{"formula": "NaCl-type gallium monophosphide", "xc": "PET-MAD-S 1.6 (machine-learned potential)", "energy relative to the zinc blende structure [meV/atom]": 494.3}
{"formula": "moissanite-6H (carborundum)", "case": "initial structure: P63mc, variant 2", "xc": "revTPSS", "energy relative to the zinc blende structure [meV/atom]": -0.92}
{"formula": "rock-salt cadmium monosulfide", "sg": "Fm-3m", "xc": "DFT (LDA)", "remark": "doubtful: it includes the strain energy of another functional's geometry", "energy relative to the zinc blende structure [meV/atom]": 67.16}